r²SCAN+D3(BJ) predicts that CdHgZn$_2$S$_4$ (space group R3m, rhombohedral) (ε = -4.5% along [11-20], all other strain components zero) has an E$_{strain}$ of 14.18 meV atom⁻¹ and a uniaxial stress (tension positive) of -4.580 GPa.

PBEsol gives gold(I) sulfide (space group Pn-3m, cubic) (ε = +1.6% along [111], all other strain components zero) an E$_{strain}$ of 1.608 meV atom⁻¹ and a uniaxial stress (tension positive) of 1.376 GPa.

rVV10 predicts that ordered GaTe$_{0.125}$Se$_{0.875}$ (space group P3m1, trigonal) (ε = +1.5% along [11-20], all other strain components zero) has an E$_{strain}$ of 1.469 meV atom⁻¹ and a uniaxial stress (tension positive) of 1.160 GPa.

PET-OMAD-S (machine-learned potential) gives Ca2Ti2SnSiO10 (space group C2) (+2.25% biaxial strain in the (010) plane, other dimensions held) an E$_{strain}$ of 8.574 meV atom⁻¹ and an average in-plane stress (tensile positive) of 4.687 GPa.

PBEsol predicts that In5AlP4Sb2 (space group P3m1) (-1.5% uniaxial strain along [1-100]) has an E$_{strain}$ of 1.398 meV atom⁻¹ and a uniaxial stress (tension positive) of -1.067 GPa.

PET-MAD-S 1.6 (machine-learned potential) predicts that SnSi3 (space group P-4m2) (+3% uniaxial strain along [100], other dimensions held) has an E$_{strain}$ of 8.109 meV atom⁻¹ and a uniaxial stress (tension positive) of 3.688 GPa.

MS-B86bl predicts that anti-ReO3 copper nitride ((110)-plane biaxial strain: +2.4%) has an E$_{strain}$ of 4.025 meV atom⁻¹ and an average in-plane stress (tensile positive) of 2.799 GPa.

MACE-MPA-0 (machine-learned potential) predicts that Cs$_2$KCo$_3$Se$_6$ (space group C2/m, monoclinic) ((100)-plane biaxial strain: -1.2%) has an E$_{strain}$ of 1.413 meV atom⁻¹ and an average in-plane stress (tensile positive) of -0.838 GPa.

MACE-MPA-0+D3(BJ) (machine-learned potential) gives Mo$_3$S$_3$Se$_2$Te (space group Cm, monoclinic) ((001)-plane biaxial strain: +0.75%) an E$_{strain}$ of 1.608 meV atom⁻¹ and an average in-plane stress (tensile positive) of 1.697 GPa.

rVV10 gives Bi2S2Se (space group R-3m) (-0.8% uniaxial strain along [1-100]) an E$_{strain}$ of 0.344 meV atom⁻¹ and a uniaxial stress (tension positive) of -0.496 GPa.

rVV10 predicts that CuC2N3 (space group Cmcm) (+2% biaxial strain in the (001) plane, other dimensions held) has an E$_{strain}$ of 1.025 meV atom⁻¹ and an average in-plane stress (tensile positive) of 0.571 GPa.

r²SCAN predicts that InAlBP$_3$ (space group Cm, monoclinic) (ε = +2.4% along [010], all other strain components zero) has an E$_{strain}$ of 5.132 meV atom⁻¹ and a uniaxial stress (tension positive) of 3.674 GPa.

r²SCAN gives Zn$_2$Hg$_2$SeTe$_3$ (space group P3m1, trigonal) ((10-10)-plane biaxial strain: -2.4%) an E$_{strain}$ of 8.364 meV atom⁻¹ and an average in-plane stress (tensile positive) of -1.876 GPa.

MACE-MPA-0 (machine-learned potential) predicts that Rh$_4$AgLi (space group Pmmm, orthorhombic) (+2.4% shear deformation between [010] and [001]) has an E$_{strain}$ of 1.864 meV atom⁻¹ and a shear component of the stress tensor of 1.734 GPa.

PET-MAD-S 1.6 (machine-learned potential) predicts that ordered Mg$_{0.75}$Zn$_{0.25}$O (space group Cmmm, orthorhombic) (+2% equibiaxial strain in (001), other strain components zero) has an E$_{strain}$ of 8.986 meV atom⁻¹ and an average in-plane stress (tensile positive) of 7.367 GPa.

PBEsol gives Ba$_2$Ga$_2$TaNbO$_{10}$ (space group P-1, triclinic) ((001)-plane biaxial strain: +2.4%) an E$_{strain}$ of 8.354 meV atom⁻¹ and an average in-plane stress (tensile positive) of 3.807 GPa.

r²SCAN+D3(BJ)-ATM gives Y2In2Se5S (space group Cm) (-1.5% uniaxial strain along [001]) an E$_{strain}$ of 1.186 meV atom⁻¹ and a uniaxial stress (tension positive) of -0.882 GPa.

PET-OMat-S (machine-learned potential) predicts that Pd$_2$Tl$_3$ (space group P-3m1, trigonal) ((10-10)-plane biaxial strain: -2.4%) has an E$_{strain}$ of 6.225 meV atom⁻¹ and an average in-plane stress (tensile positive) of -1.862 GPa.

MACE-MPA-0 (machine-learned potential) predicts that Sr$_2$ZnO$_2$Br$_2$ (space group C2/m, monoclinic) (+1% equibiaxial strain in (100), other strain components zero) has an E$_{strain}$ of 1.228 meV atom⁻¹ and an average in-plane stress (tensile positive) of 0.859 GPa.

r²SCAN gives Cs$_4$Cu$_3$Ag (space group Pmm2, orthorhombic) ((001)-plane biaxial strain: +2%) (remark: doubtful) an E$_{strain}$ of 1.964 meV atom⁻¹.

r²SCAN gives KNa$_2$Au$_3$SbP (space group R3m, rhombohedral) ((0001)-plane biaxial strain: +1.6%) an E$_{strain}$ of 1.936 meV atom⁻¹ and an average in-plane stress (tensile positive) of 0.745 GPa.

SevenNet-l3i5 (machine-learned potential) predicts that Cu2Co2PtNi (space group P4/mmm) (+0.5% biaxial strain in the (001) plane) has an E$_{strain}$ of 0.271 meV atom⁻¹ and an average in-plane stress (tensile positive) of 0.713 GPa.

CHGNet 0.3.0 (machine-learned potential) gives wurtzite beryllium oxide (+2% axial strain in the [1-100] direction) an E$_{strain}$ of 1.709 meV atom⁻¹ and a uniaxial stress (tension positive) of 4.179 GPa.

MEAM (force field) predicts that MoPd$_4$ (space group I4/m, tetragonal) ((001)-plane biaxial strain: +1%) has an E$_{strain}$ of 1.487 meV atom⁻¹ and an average in-plane stress (tensile positive) of 1.542 GPa.

WC predicts that Mg$_2$CdSe$_2$Te (space group Cmc2$_1$, orthorhombic) (ε = -3% along [100], all other strain components zero) has an E$_{strain}$ of 5.386 meV atom⁻¹ and a uniaxial stress (tension positive) of -1.993 GPa.

GFN1-xTB (tight binding) gives hcp Ag (space group P63/mmc) (+2% biaxial strain in the (11-20) plane) an E$_{strain}$ of 6.952 meV atom⁻¹ and an average in-plane stress (tensile positive) of 2.909 GPa.

PET-OMAD-S (machine-learned potential) predicts that ordered Ge$_{0.125}$Si$_{0.875}$ (space group P3m1, trigonal) ((10-10)-plane biaxial strain: -1.5%) has an E$_{strain}$ of 5.027 meV atom⁻¹ and an average in-plane stress (tensile positive) of -2.692 GPa.

PET-OMat-S (machine-learned potential) predicts that Be$_2$SnGeAs$_4$ (space group I-4, tetragonal) ((001)-plane biaxial strain: -1%) has an E$_{strain}$ of 1.571 meV atom⁻¹ and an average in-plane stress (tensile positive) of -1.193 GPa.

MACE-MPA-0 (machine-learned potential) predicts that Hf2CrMn3 (space group R-3m) (-1.5% uniaxial strain along [1-100]) has an E$_{strain}$ of 1.780 meV atom⁻¹ and a uniaxial stress (tension positive) of -2.555 GPa.

r²SCAN predicts that beta-yttrium disilicate (space group C2/m, monoclinic) ((001)-plane biaxial strain: +2%) has an E$_{strain}$ of 6.805 meV atom⁻¹ and an average in-plane stress (tensile positive) of 4.141 GPa.

PBEsol predicts that K$_2$SeI$_4$ (space group I4/mmm, tetragonal) (+3.38% shear deformation between [001] and [110]) has an E$_{strain}$ of 0.594 meV atom⁻¹ and a shear component of the stress tensor of 0.136 GPa.

PET-OMat-S (machine-learned potential) predicts that AlInO6W (space group P312) ((10-10)-plane biaxial strain: -2%) has an E$_{strain}$ of 10.70 meV atom⁻¹ and an average in-plane stress (tensile positive) of -8.026 GPa.